Compound; Space group; Case; Method; Remark; Result
monoclinic ordered Ba0.5Sr0.5AgAuSnSe4; P2; (001) in-plane biaxial strain of -1%; r2SCAN; -; "strain energy E_s 0.710 meV/atom; average in-plane stress (σ_xx + σ_yy)/2 (tensile > 0) -0.390 GPa"
tetragonal Ni9InSn2; P4/mmm; -; LDA; doubtful: the smearing may have much effect on the result; net magnetic moment μ 0.0 μB/atom
CaIrFeP2; I-4m2; -; r2SCAN; without LO-TO splitting; highest phonon wavenumber at q = 0 (without LO–TO splitting) 401 1/cm
rhombohedral IrSn; R-3m; -; PET-OMAD-S (machine-learned potential); -; total energy with respect to the Cmcm structure 274.4 meV/atom
rhombohedral CaCu2Ga; R-3m; -; MACE-MPA-0 (machine-learned potential); -; formation enthalpy -0.3 eV per atom
tetragonal Ac2HfN2Te2; I4/mmm; -; mBEEF; -; "hole effective mass m_h* harmonically averaged over directions 0.352 m_0; median optical transition energy 5.209 eV"
cubic Cs2LiOsC6N6; Fm-3m; -; PBEsol+SOC; doubtful: the run may have ended in a false, metastable or unconverged electronic or spin state; net magnetic moment μ 0.0 μB/atom
orthorhombic TaRu; Imma; -; BEEF-vdW; doubtful: it includes the strain energy of another functional's geometry; formation enthalpy -0.2 eV per atom
triclinic ordered Rb0.5K0.5HSO3; P1; under uniaxial strain of -3% in the [001] direction; r2SCAN; doubtful; hole effective mass m_h* harmonically averaged over directions 4.468 m_0
tetragonal Ti2MnPd2CoAl2; P-4m2; -; PBEsol; doubtful; net magnetic moment μ 0.0 μB/atom
trigonal Pb5CdSe3Te3; P3m1; -; HSE06; -; "cell parameter a 4.431 Å; lattice constant c 21.67 Å; theoretical density 7.968 g cm⁻³; average nearest-neighbor distance 3.096 Å; shortest Pb–neighbor distance in the first coordination shell 3.080 Å; longest center-to-vertex distance in the Pb coordination polyhedron 3.251 Å"
trigonal Li3YAs2; P-3m1; -; evGW0@r2SCAN; -; theoretical band gap 0.9 eV